DFT results

copper chloride (CuCl) in Cmme, #67; r²SCAN+rVV10; net moment 0.00 μB/atom
Pa-U-Sn compound Pa2USn in I4/mcm, #140; r²SCAN; energy of formation -0.16 eV/atom
potassium vanadium oxide (K2V4O9) in I-4, #82; r²SCAN+U (remark: the magnetic order is undecided); largest atomic moment 0.73 μB; magnetisation 0.18 T; lead of parallel spins over the best other order 0.0 meV per magnetic atom
LuOF in Pca2_1, #29; HSE; volume 13.1 Å³/atom
cesium lutetium bromide (Cs2LuBr5) in Pnma, #62; HSEsol; computed least direct gap 5.31 eV; density 4.66 g/cm³
vanadium oxide (V7O15) in P1, #1; r²SCAN+U; density 3.14 g/cm³; energy above competing phases 27 meV/atom
cesium copper bromide (CsCu2Br3) in Cmcm, #63; GGA-PBE; density 4.42 g/cm³; energy above competing phases 5 meV/atom; cohesive energy 2.78 eV/atom
Ru4Al3B2 in P4/mmm; r²SCAN; net moment 0.00 μB/atom